Calculated properties

formula & space group & system & observed & functional & result \\
\hline
RbKMg2F6 & P4/mmm & -2.4% biaxial strain in the (001) plane & - & PBEsol & computed electronic band gap 7.37 eV \\
Ag5Cl4Br & I4/mmm, tetragonal & - & - & GFN1-xTB (tight binding) & computed lowest direct bandgap 2.550 eV \\
VReS4 & - & 2D slab & - & r2SCAN & VBM depth below vacuum 5.78 eV \\
Li2AgCl3 & Immm, orthorhombic & +0.8% biaxial strain parallel to (100) & - & PW91 & directional harmonic mean hole mass ⟨1/mh*⟩⁻¹ 1.351 m₀ \\
TaSiAs & P4/nmm, tetragonal & - & - & PBEsol & electronic DOS in a window of about ±0.2 eV centered on the Fermi energy 0.246 states/eV per atom \\
Ag9Au5 & P3m1, trigonal & - & - & PBE & electronic DOS in a window of about ±0.4 eV centered on the Fermi energy 0.274 states/eV per atom \\
CdZn3Te4 & P-43m & - & - & SevenNet-l3i5 (machine-learned potential) & enthalpy of formation -0.47 eV/atom \\
ZnSnN2 & R-3m, rhombohedral & with the lattice vectors of ZnGeN2 & - & PBE+D3(BJ) & lowest q = 0 optical phonon frequency ν_opt (minus sign if imaginary) 159.4 cm-1 \\
ilmenite-type NiMnO3 & R-3, rhombohedral & - & a = 4.905 Å (ilmenite, 298 K) & PBEsol & ρ_calc 5.949 g cm⁻³; average nearest-neighbor distance 1.876 Å; a-axis length 4.839 Å; unit cell dimension c 13.35 Å; mean bond length between the Ni site and its 6 nearest neighbours 2.003 Å \\
MgTaNbO6 & P-421m, tetragonal & -2.4% uniaxial deformation along [001] & - & PBEsol & computed electronic band gap 2.48 eV \\
h-BN & P63/mmc & +1% biaxial strain in the (0001) plane & - & BLYP & conduction-band effective mass 0.53 m₀ \\
LaFe2P2 & I4/mmm, tetragonal & - & - & r2SCAN & V/N 15.8 Å3/atom \\
theta-Al2O3 & - & -3% biaxial strain parallel to (001) & unstrained Al2O3 (θ, C2/m): band gap = 7.4 eV & HSE06@PBE & computed electronic band gap 6.79 eV \\
K3Fe2F7 & I4/mmm, tetragonal & - & a = 4.13, c = 21.15 Å (Sr3Ti2O7 type) & PBE+U & a-axis length 4.241 Å; unit cell dimension c 21.20 Å \\
rock-salt SnTe & Fm-3m, cubic & +1.5% biaxial strain parallel to (0001) & - & PET-OMat-S (machine-learned potential) & total energy per atom referenced to zero strain 0.964 meV per atom; average in-plane stress (tensile positive) 0.626 GPa \\
BaHg3 & Pm-3m, cubic & - & - & PET-OMAD-S (machine-learned potential) & V/N 29.4 Å3/atom \\
Cu2TlS2 & I4/mmm, tetragonal & - & - & PBEsol & electronic DOS in a window of about ±0.2 eV centered on the Fermi energy 0.589 states/eV per atom \\
HfZrNb2O8 & Pm, monoclinic & -0.75% uniaxial deformation along [001] & - & MACE-MPA-0 (machine-learned potential) & total energy per atom referenced to zero strain 0.180 meV per atom; stress along the uniaxial loading direction (positive for tension) -0.683 GPa \\
Li2NbBiO6 & R3, rhombohedral & - & - & MACE-MPA-0 (machine-learned potential) & lowest q = 0 optical phonon frequency ν_opt (minus sign if imaginary) 101.4 cm-1 \\
NbW5IrPt & Pmm2, orthorhombic & - & - & PBE & enthalpy of formation -0.07 eV/atom \\
HfGeSi2O8 & Cmm2, orthorhombic & - & - & GW (G₀W₀@PBE) & computed lowest direct bandgap 4.890 eV \\
PbZrO3 & Pnma, orthorhombic & - & - & HSE06@PBE & computed electronic band gap 3.80 eV \\
AlBP2 & P3m1, trigonal & - & - & PBE & isotropic shear modulus μ (Hill approximation) 71.24 GPa; aggregate Young's modulus Y (VRH) 173.5 GPa; C11 192.5 GPa; C12 45.17 GPa; C13 42.70 GPa \\
Ru5Pt3 & P-6m2, hexagonal & - & - & PBEsol & electronic DOS in a window of about ±0.2 eV centered on the Fermi energy 1.099 states/eV per atom; isotropic shear modulus μ (Hill approximation) 105.4 GPa; aggregate Young's modulus Y (VRH) 284.7 GPa; C11 557.5 GPa; C12 206.2 GPa; C13 205.4 GPa \\